Calculated properties

TaNbC2 in P4/mmm
functional: PET-OMat-S (machine-learned potential)
volume: 11.3 Å³/atom

InGa2Al3P6 in Cm, Zn substituting for Ga, 1 in 6
functional: PBEsol
substitution energy: 1.09 eV

TiVGe$_{2}$Si$_{2}$(110) in F222, #22, 4.2 Å thick layer
functional: PBE
density of states within about 0.2 eV of the Fermi level: 0.621 states/eV per atom

galena (lead sulfide) in Fm$\bar{3}$m, #225, neutral lithium interstitial, 32-site supercell, μ_Pb at the Pb-rich limit
functional: PBEsol
formation energy: -0.43 eV

Ga$_{2}$NAs, (11$\bar{2}$0)-oriented film, thickness ≈ 7 Å, indices referred to the ordered cell, Sb substituted for the outermost As
functional: HSE06
electron affinity: 3.86 eV

bcc tantalum
functional: r2SCAN
density of states within about 0.4 eV of the Fermi level: 1.252 states/eV per atom

BiTaN$_{2}$S in P$\bar{6}$m2, #187, substitutional lead on the bismuth site, 1 in every 6 substituted
functional: SevenNet-l3i5 (machine-learned potential)
substitution energy: 0.11 eV

Ga$_{2}$AlPAs$_{2}$ in I$\bar{4}$m2, #119
functional: PBEsol
lattice constant a: 3.956 Å
lattice constant c: 16.77 Å
density: 4.395 g/cm³
mean distance to the nearest neighbour: 2.412 Å
shortest distance between two atoms: 2.381 Å

HfNi$_{2}$Si$_{2}$(100) in I4/mmm, #139, 9.3 Å thick layer
functional: r2SCAN
density of states within about 0.2 eV of the Fermi level: 0.642 states/eV per atom

WMoS$_{2}$Te$_{2}$ in Cm, #8, ultrathin sheet, 1-layer slab
functional: r2SCAN+D3(BJ)
ionization energy: 5.22 eV

In$_{2}$SeS, neutral indium-on-selenium antisite defect in a sheet, 36-atom supercell
functional: PBE+D3
remark: doubtful
work function: 5.27 eV

Pt2GeSi, (100) film, about 7 Å thick (on the ordered crystal's own axes), with Pb for the outermost Ge
functional: LDA
density of states within about 0.2 eV of the Fermi level: 0.411 states/eV per atom

HfSiC$_{2}$(11$\bar{2}$0) in R3m, #160, 8.2 Å thick layer
functional: PBE
ionization energy: 3.77 eV

MoW$_{2}$O$_{9}$ in P$\bar{3}$m1, #164
functional: r2SCAN
remark: doubtful: it includes the strain energy of another functional's geometry
formation energy: -2.15 eV/atom

TaWMo$_{2}$Ge$_{4}$Si$_{4}$ in Imm2, #44
functional: PBE
density of states within about 0.4 eV of the Fermi level: 0.296 states/eV per atom

Ti2SiGe in P-6m2, (010) surface, 3.5 Å film
functional: r2SCAN
work function: 4.53 eV

GePbSi$_{2}$C$_{3}$Sn in Pm, #6
functional: r2SCAN
formation energy: 0.57 eV/atom

monoclinic ZrO2 in P21/c, (010) surface, 5.2 Å film
functional: PBE
ionization energy: 3.88 eV

BaSrScTaO$_{6}$ in F$\bar{4}$3m, #216
functional: PBEsol
static dielectric constant: 81.6

Cr$_{4}$Mo$_{3}$WN$_{8}$ in P$\bar{3}$m1, #164
functional: r2SCAN
remark: doubtful
density of states within about 0.4 eV of the Fermi level: 0.631 states/eV per atom

Mg$_{5}$HgSSe$_{5}$ in Cm, #8
functional: PBE
mean electron effective mass: 0.18 m_e

Hf$_{4}$ZrTi$_{2}$IrSi$_{8}$ in Pm, #6, substitutional sodium on the hafnium site (site 3 of 4), 12.5% Na substitution
functional: r2SCAN
lattice constant a: 6.723 Å
lattice constant b: 3.762 Å
lattice constant c: 10.19 Å
mean distance from the doped site to its 7 nearest neighbours: 2.739 Å
change in volume per atom: 0.567 %

CoAgAl2 in P4/mmm, Ni substituting for Co, under -3% of biaxial strain in the (001) plane (on the ordered crystal's own axes), 25% Ni
functional: LDA
remark: doubtful
net spin moment of the cell: 0.050 μB

ScTiCN in R3m
functional: PBE
density of states within about 0.2 eV of the Fermi level: 0.111 states/eV per atom

GeSi$_{2}$N$_{4}$ in Pm, #6, substitutional carbon on the nitrogen site (site 2 of 8), 12.5% C substitution
functional: WC
remark: doubtful
net spin moment of the cell: 0.107 μB
largest spin moment on one atom: 0.029 μB

Al$_{2}$GaP$_{3}$ in P3m1, #156, substitutional silicon on the aluminum site (site 2 of 2), 1 in every 8 substituted
functional: PBEsol
remark: doubtful: it includes the strain energy of another functional's geometry
substitution energy: 1.54 eV

K4PtGeF12 in P-3m1, neutral H interstitial, 36-atom cell
functional: PBEsol
net spin moment of the cell: 1 μB
largest spin moment on one atom: 0.452 μB

BiSb$_{3}$Te$_{6}$ in Cm, #8, ultrathin sheet, 1-layer slab
functional: r2SCAN
electron affinity: 4.11 eV

Cd$_{2}$MgZnCl$_{8}$, ultrathin sheet
functional: PBE
energy of mixing from CdZnCl4 and CdMgCl4 as such sheets: 0.706 meV/atom

dhcp Al in P63/mmc, (0001) surface, 11.7 Å film
functional: MACE-MPA-0 (machine-learned potential)
surface energy: 0.75 J/m2
lab value: Al (Fm-3m): mean surface energy = 0.98 J/m²

Ag$_{3}$Pt(111) in Pm$\bar{3}$m, #221, 6.9 Å thick layer
functional: r2SCAN
remark: doubtful: it includes the strain energy of another functional's geometry
surface energy: 1.05 J/m2

HfMoN$_{2}$ in P$\bar{6}$m2, #187, neutral nitrogen vacancy, vs. pure elements, 36 atoms/cell
functional: revPBE
remark: doubtful: it includes the strain energy of another functional's geometry
formation energy: 0.45 eV